First-principles data

## delta-gallia, non-spin-polarized
r2SCAN meta-GGA results
volumetric mass density: 6.26 g/cc
cohesive energy: 4.89 eV/atom
experiment: Ga2O3 (alpha, R-3c): density = 6.44 g/cm³; Ga2O3 (β, monoclinic, C2/m): cohesive energy = 4.9031 eV per atom (0 K)

## CaNi4Ga2 (P42/mnm)
r2SCAN meta-GGA results
volumetric mass density: 7.01 g/cc
E_compound − E_competing phases: 54 meV per atom
cohesive energy: 4.10 eV/atom
electronic density of states at the Fermi level N(E_F): 0.58 per eV per atom

## Zn₂MnWS₆ (C2/m, No. 12)
r2SCAN+rVV10 results
enthalpy of formation: -0.6 eV/atom

## V11Mn8Al5 (Cmmm)
r2SCAN meta-GGA results
enthalpy of formation: -0.3 eV/atom

## Sc2IrO5 (Cc)
r2SCAN meta-GGA results
enthalpy of formation: -2.7 eV/atom

## LiMnTaS3 (P3m1)
r2SCAN meta-GGA results
computed band gap: 0.7 eV

## AgFeF₅ (C2/c, No. 15)
r2SCAN+U results
volume per atom: 14 Å³ per atom

## Ti3CrCo4Si4 (Pmc21), (101) surface
r2SCAN meta-GGA results
surface formation energy: 2.3 J/m2

## KLiTiF₅ (P4/nmm, No. 129)
r2SCAN+U results
computed band gap: 2.2 eV

## Au2SbSe3 (C2/c)
r2SCAN+rVV10 results
magnetic moment: 0.0 Bohr magnetons per atom

## InGaO (P2₁/c, No. 14)
r2SCAN meta-GGA results
volume per atom: 19 Å³ per atom

## Ba₂Sb (I4/mmm, No. 139)
r2SCAN+rVV10 results
volumetric mass density: 5.15 g/cc
E_compound − E_competing phases: 22 meV per atom
cohesive energy: 3.52 eV/atom
electronic density of states at the Fermi level N(E_F): 0.45 per eV per atom
experiment: density = 5.23 g/cm³ (La2Sb type, X-ray diffraction)